Computed values

According to the RPA on the spins' coupling (on r²SCAN+U's orbitals), Mg5V3O8 (Cmcm, #63) has a lead of parallel spins by the RPA of -215 meV per magnetic atom.

At the the RPA on the spins' coupling (on r²SCAN+U's orbitals) level, Sr3Co2O5(OH)2 (Amm2) shows a lead of parallel spins by the RPA of -374 meV per magnetic atom.

At the the RPA on the spins' coupling (on r²SCAN+U's orbitals) level, Ni(OH)F (R3m, #160) (remark: too small to rank the orders) shows a lead of parallel spins by the RPA of 0.0 meV per magnetic atom.

According to the RPA on the spins' coupling (on r²SCAN+U's orbitals), lanthanum nickel manganite (La2NiMnO6) (P21/c, #14) has a lead of parallel spins by the RPA of 23 meV per magnetic atom and a coupling across one anion by the RPA of 11.5 meV.

At the the RPA on the spins' coupling (on r²SCAN+U's orbitals) level, VOF (Pmn21) shows a lead of parallel spins by the RPA of 14 meV per magnetic atom.

According to the RPA on the spins' coupling (on r²SCAN+U's orbitals), Mg2Nb2VO8 (C2/c, #15) has a lead of parallel spins by the RPA of -46 meV per magnetic atom.

According to the RPA on the spins' coupling (on r²SCAN+U's orbitals), orthorhombic YFeO3 (Pnma) has a lead of parallel spins by the RPA of -180 meV per magnetic atom and a coupling across one anion by the RPA of -30.1 meV.

At the the RPA on the spins' coupling (on r²SCAN+U's orbitals) level, potassium ferrite (KFeO2) (I-42d, #122) shows a lead of parallel spins by the RPA of -312 meV per magnetic atom and a coupling across one anion by the RPA of -77.9 meV.

According to the RPA on the spins' coupling (on r²SCAN+U's orbitals), KCuNiF6 (P4/nmm) has a lead of parallel spins by the RPA of -225 meV per magnetic atom.

At the the RPA on the spins' coupling (on r²SCAN+U's orbitals) level, CuCrF8 (Cmcm, #63) shows a lead of parallel spins by the RPA of -25 meV per magnetic atom and a lead of the best antiparallel order over parallel spins by the RPA of 25 meV per magnetic atom.

According to the RPA on the spins' coupling (on r²SCAN+U's orbitals), ordered spinel lithium ferrite has a lead of parallel spins by the RPA of -262 meV per magnetic atom.

According to the RPA on the spins' coupling (on r²SCAN+U's orbitals), ZnFeOCl3 (P21, #4) has a lead of parallel spins by the RPA of -193 meV per magnetic atom.

According to the RPA on the spins' coupling (on r²SCAN+U's orbitals), BaMo2O2(P2O7)2 (P21/c, #14) (remark: too small to rank the orders) has a lead of parallel spins by the RPA of -1 meV per magnetic atom.

According to the RPA on the spins' coupling (on r²SCAN+U's orbitals), Hf2MoO6 (P-1) has a lead of parallel spins by the RPA of 0.0 meV per magnetic atom.

At the the RPA on the spins' coupling (on r²SCAN+U's orbitals) level, LiMoO2 (Fd-3m, #227) shows a lead of parallel spins by the RPA of -430 meV per magnetic atom.

At the the RPA on the spins' coupling (on r²SCAN+U's orbitals) level, Cr2Ru2O11 (R32, #155) shows a lead of parallel spins by the RPA of -380 meV per magnetic atom and a coupling across one anion by the RPA of -126.8 meV.